[binary-encounter-Bethe (BEB) theory on G0W0 levels//ωB97X-D3(BJ)] gaseous ZnMe(NEt2), name: (diethylamido)(methyl)zinc (remark: not checked against measurements): electron energy at the peak of the ionisation cross section = 78 eV
[binary-encounter-Bethe (BEB) theory on G0W0 levels//ωB97X-D3(BJ)] gaseous GaCl3(NH3), name: amminetrichlorogallium (remark: not checked against measurements): electron energy at the peak of the ionisation cross section = 72 eV
[binary-encounter-Bethe (BEB) theory on G0W0 levels//ωB97X-D3(BJ)] gaseous AlMe(NMe3), name: methyl(trimethylamine)aluminium (remark: not checked against measurements): electron energy at the peak of the ionisation cross section = 64 eV
[binary-encounter-Bethe (BEB) theory on G0W0 levels//ωB97X-D3(BJ)] gaseous benzotriazole (remark: not checked against measurements): electron energy at the peak of the ionisation cross section = 77 eV
[binary-encounter-Bethe (BEB) theory on G0W0 levels//ωB97X-D3(BJ)] gaseous SiBr2, name: dibromosilylene (remark: not checked against measurements): electron energy at the peak of the ionisation cross section = 58 eV
[binary-encounter-Bethe (BEB) theory on G0W0 levels//ωB97X-D3(BJ)] gaseous tBuI, name: tert-butyl iodide (remark: not checked against measurements): electron energy at the peak of the ionisation cross section = 65 eV
[binary-encounter-Bethe (BEB) theory on G0W0 levels//ωB97X-D3(BJ)] gaseous InMe(SiMe3), name: methyl(trimethylsilyl)indium (remark: not checked against measurements): electron energy at the peak of the ionisation cross section = 66 eV
[binary-encounter-Bethe (BEB) theory on G0W0 levels//ωB97X-D3(BJ)] gaseous InMe2(iPr-amd), name: (N,N'-diisopropylacetamidinato)dimethylindium (remark: not checked against measurements): electron energy at the peak of the ionisation cross section = 74 eV
[binary-encounter-Bethe (BEB) theory on G0W0 levels//ωB97X-D3(BJ)] gaseous BiF3, name: bismuth trifluoride (remark: not checked against measurements): electron energy at the peak of the ionisation cross section = 101 eV
[binary-encounter-Bethe (BEB) theory on G0W0 levels//ωB97X-D3(BJ)] gaseous SbCl3(OH2), name: aquatrichloroantimony (remark: not checked against measurements): electron energy at the peak of the ionisation cross section = 68 eV
[binary-encounter-Bethe (BEB) theory on G0W0 levels//ωB97X-D3(BJ)] gaseous SiH3(OSiMe3), name: (trimethylsiloxy)silane (remark: not checked against measurements): electron energy at the peak of the ionisation cross section = 72 eV
[binary-encounter-Bethe (BEB) theory on G0W0 levels//ωB97X-D3(BJ)] gaseous Si(OH)2(OEt), name: ethoxodihydroxosilicon (remark: not checked against measurements): electron energy at the peak of the ionisation cross section = 82 eV